DFT results

| formula | space group | functional | result |
|---|---|---|---|
| Pd6AuSn2 | C2/m | r²SCAN | average volume of palladium atoms by Bader partitioning 16.2 Å3; average volume of gold atoms by Bader partitioning 17.8 Å3; average volume of tin atoms by Bader partitioning 15.9 Å3 |
| LaNiPd | Immm | r²SCAN | average volume of lanthanum atoms by Bader partitioning 21.6 Å3; average volume of nickel atoms by Bader partitioning 17.8 Å3; average volume of palladium atoms by Bader partitioning 23.4 Å3 |
| monoclinic Fe₂PSe₃ | Pm, #6 | r²SCAN | average volume of iron atoms by Bader partitioning 10.2 Å3; average volume of phosphorus atoms by Bader partitioning 17.0 Å3; average volume of selenium atoms by Bader partitioning 19.1 Å3 |
| Ir3Ga7 | Im-3m | r²SCAN | average volume of iridium atoms by Bader partitioning 21.8 Å3; average volume of gallium atoms by Bader partitioning 14.7 Å3 |
| NaTi2(PO4)3 | R-3c | r²SCAN | average volume of sodium atoms by Bader partitioning 9.3 Å3; average volume of titanium atoms by Bader partitioning 6.7 Å3; average volume of phosphorus atoms by Bader partitioning 2.8 Å3; average volume of oxygen atoms by Bader partitioning 16.1 Å3 |
| hexagonal ZnNiGd | P6̄2m, #189 | r²SCAN | average volume of gadolinium atoms by Bader partitioning 17.7 Å3; average volume of nickel atoms by Bader partitioning 18.5 Å3; average volume of zinc atoms by Bader partitioning 17.4 Å3 |
| monoclinic GaBaAs | C2/m, #12 | r2SCAN+rVV10 | average volume of barium atoms by Bader partitioning 28.1 Å3; average volume of gallium atoms by Bader partitioning 22.5 Å3; average volume of arsenic atoms by Bader partitioning 34.1 Å3 |
| triclinic C₁₀H₈ClCuN₂S | P1̄, #2 | r2SCAN+rVV10 | average volume of nitrogen atoms by Bader partitioning 11.8 Å3; average volume of hydrogen atoms by Bader partitioning 6.0 Å3; average volume of copper atoms by Bader partitioning 13.2 Å3; average volume of carbon atoms by Bader partitioning 10.7 Å3; average volume of sulfur atoms by Bader partitioning 25.5 Å3; average volume of chlorine atoms by Bader partitioning 30.0 Å3 |
| orthorhombic Cu₁₁Ba₃ | Immm, #71 | r²SCAN | average volume of barium atoms by Bader partitioning 27.0 Å3; average volume of copper atoms by Bader partitioning 17.3 Å3 |
| triclinic CrPbTl₂Cl₆ | P1̄, #2 | r2SCAN+U+rVV10 | average volume of thallium atoms by Bader partitioning 33.1 Å3; average volume of lead atoms by Bader partitioning 23.2 Å3; average volume of chromium atoms by Bader partitioning 11.4 Å3; average volume of chlorine atoms by Bader partitioning 30.0 Å3 |
| monoclinic PdBa₄SI₂ | P2/m, #10 | r2SCAN+rVV10 | average volume of barium atoms by Bader partitioning 30.5 Å3; average volume of palladium atoms by Bader partitioning 43.9 Å3; average volume of sulfur atoms by Bader partitioning 37.5 Å3; average volume of iodine atoms by Bader partitioning 52.7 Å3 |
| FeMo2S4 | C2/c | r²SCAN | average volume of iron atoms by Bader partitioning 10.6 Å3; average volume of molybdenum atoms by Bader partitioning 12.7 Å3; average volume of sulfur atoms by Bader partitioning 19.8 Å3 |
| monoclinic PtBa₂Sb₂ | C2/m, #12 | r2SCAN+rVV10 | average volume of barium atoms by Bader partitioning 28.9 Å3; average volume of platinum atoms by Bader partitioning 30.6 Å3; average volume of antimony atoms by Bader partitioning 39.0 Å3 |
| rhombohedral ZrK₂I₆ | R3̄, #148 | r2SCAN+rVV10 | average volume of potassium atoms by Bader partitioning 24.5 Å3; average volume of zirconium atoms by Bader partitioning 14.1 Å3; average volume of iodine atoms by Bader partitioning 51.0 Å3 |
| LaCoAl | Pnma | r²SCAN | average volume of lanthanum atoms by Bader partitioning 21.9 Å3; average volume of cobalt atoms by Bader partitioning 22.0 Å3; average volume of aluminum atoms by Bader partitioning 14.1 Å3 |
| orthorhombic CuRb₂P | Cmcm, #63 | r2SCAN+rVV10 | average volume of rubidium atoms by Bader partitioning 27.9 Å3; average volume of copper atoms by Bader partitioning 22.7 Å3; average volume of phosphorus atoms by Bader partitioning 35.1 Å3 |
| monoclinic C₈H₂₀N₂O₉ | C2/c, #15 | r2SCAN+rVV10 | average volume of carbon atoms by Bader partitioning 7.2 Å3; average volume of hydrogen atoms by Bader partitioning 4.5 Å3; average volume of oxygen atoms by Bader partitioning 16.8 Å3; average volume of nitrogen atoms by Bader partitioning 12.9 Å3 |
| triclinic C₁₀H₁₃Cl₂NO₄ | P1̄, #2 | r2SCAN+rVV10 | average volume of carbon atoms by Bader partitioning 8.3 Å3; average volume of hydrogen atoms by Bader partitioning 5.4 Å3; average volume of oxygen atoms by Bader partitioning 16.3 Å3; average volume of nitrogen atoms by Bader partitioning 10.2 Å3; average volume of chlorine atoms by Bader partitioning 28.4 Å3 |
| hexagonal RhTiSi | P6̄2m, #189 | r²SCAN | average volume of titanium atoms by Bader partitioning 10.0 Å3; average volume of rhodium atoms by Bader partitioning 18.5 Å3; average volume of silicon atoms by Bader partitioning 14.4 Å3 |
| Co5Si | Cmmm | r²SCAN | average volume of cobalt atoms by Bader partitioning 10.8 Å3; average volume of silicon atoms by Bader partitioning 11.1 Å3 |
| cubic Co₁₂U₆Ge₄C | Im3̄m, #229 | r²SCAN | average volume of uranium atoms by Bader partitioning 18.6 Å3; average volume of cobalt atoms by Bader partitioning 11.8 Å3; average volume of germanium atoms by Bader partitioning 16.5 Å3; average volume of carbon atoms by Bader partitioning 12.1 Å3 |
| monoclinic Dy₂LaCs₃Se₆ | C2/m, #12 | r2SCAN+rVV10 | average volume of cesium atoms by Bader partitioning 37.5 Å3; average volume of lanthanum atoms by Bader partitioning 22.2 Å3; average volume of dysprosium atoms by Bader partitioning 16.9 Å3; average volume of selenium atoms by Bader partitioning 38.1 Å3 |
| tetragonal SnMgPr | I4/mmm, #139 | r²SCAN | average volume of praseodymium atoms by Bader partitioning 24.9 Å3; average volume of magnesium atoms by Bader partitioning 12.1 Å3; average volume of tin atoms by Bader partitioning 46.6 Å3 |
| Y2Pt3P | Fmmm | r²SCAN | average volume of yttrium atoms by Bader partitioning 14.5 Å3; average volume of platinum atoms by Bader partitioning 23.9 Å3; average volume of phosphorus atoms by Bader partitioning 18.3 Å3 |
| orthorhombic PtRuMg₄La₂ | Amm2, #38 | r²SCAN | average volume of lanthanum atoms by Bader partitioning 26.4 Å3; average volume of magnesium atoms by Bader partitioning 12.0 Å3; average volume of ruthenium atoms by Bader partitioning 43.9 Å3; average volume of platinum atoms by Bader partitioning 42.7 Å3 |
| cubic RhRuTiHf | F4̄3m, #216 | r²SCAN | average volume of hafnium atoms by Bader partitioning 12.6 Å3; average volume of titanium atoms by Bader partitioning 9.8 Å3; average volume of ruthenium atoms by Bader partitioning 20.7 Å3; average volume of rhodium atoms by Bader partitioning 20.1 Å3 |
| SrBiO2I | Cmcm | r²SCAN | average volume of strontium atoms by Bader partitioning 18.6 Å3; average volume of bismuth atoms by Bader partitioning 21.7 Å3; average volume of oxygen atoms by Bader partitioning 15.2 Å3; average volume of iodine atoms by Bader partitioning 46.1 Å3 |
| TiRhPt4 | C2/m | r²SCAN | average volume of titanium atoms by Bader partitioning 8.8 Å3; average volume of rhodium atoms by Bader partitioning 14.2 Å3; average volume of platinum atoms by Bader partitioning 16.6 Å3 |
| BaU2O7 | I41/amd | r²SCAN | average volume of barium atoms by Bader partitioning 24.9 Å3; average volume of uranium atoms by Bader partitioning 14.5 Å3; average volume of oxygen atoms by Bader partitioning 14.3 Å3 |
| triclinic Al₃Mg₈ | P1̄, #2 | r²SCAN | average volume of magnesium atoms by Bader partitioning 8.8 Å3; average volume of aluminum atoms by Bader partitioning 53.8 Å3 |
| LaNiAl3 | I4mm | r²SCAN | average volume of lanthanum atoms by Bader partitioning 22.3 Å3; average volume of nickel atoms by Bader partitioning 26.5 Å3; average volume of aluminum atoms by Bader partitioning 15.8 Å3 |
| rhombohedral AlAg₂TlF₆ | R3̄, #148 | r²SCAN | average volume of thallium atoms by Bader partitioning 26.2 Å3; average volume of silver atoms by Bader partitioning 20.0 Å3; average volume of aluminum atoms by Bader partitioning 3.0 Å3; average volume of fluorine atoms by Bader partitioning 13.0 Å3 |